Computed values

Task: estimate the r2SCAN result for monoclinic nickel germanide (C2/m, monoclinic) ((001)-plane biaxial strain: +1.5%).
Answer: lattice constant a 11.86 Å, lattice constant b 3.840 Å, lattice constant c 4.849 Å, density 8.075 g/cm³, mean distance to the nearest neighbour 2.410 Å and shortest distance from Ge to its first shell of neighbours 2.396 Å

Q: What does r2SCAN give for triclinic GaAl₂Zn₃Au₃Ti₃ (P1̄, triclinic) (ordering with P1̄ symmetry, 67% of pairs unlike)?
A: The lattice constant a is 5.558 Å, the lattice constant b is 5.601 Å, the lattice constant c is 6.874 Å, the density is 9.350 g/cm³ and the mean distance to the nearest neighbour is 2.756 Å.

Task: estimate the HSE06 result for cubic magnesium germanide ((111)-plane biaxial strain: -1%).
Answer: lattice constant a 6.362 Å, density 3.129 g/cm³, mean distance to the nearest neighbour 2.743 Å, shortest distance from Ge to its first shell of neighbours 2.743 Å, longest distance from Ge to its first shell of neighbours 2.788 Å and strain normal to the (111) plane 1.110 %
Experiment gives unstrained Mg2Ge (Fm-3m) a = 6.39 Å. Experiment gives unstrained Mg2Ge (antifluorite, Fm-3m) a density of 3.08 g/cm³.

Task: estimate the r2SCAN result for orthorhombic W₁₃Ta₃ (Amm2, orthorhombic) (at 5 gigapascals).
Answer: lattice constant a 6.348 Å, lattice constant b 8.984 Å, lattice constant c 8.991 Å, density 18.99 g/cm³, mean distance to the nearest neighbour 2.736 Å and shortest distance from Ta to its first shell of neighbours 2.746 Å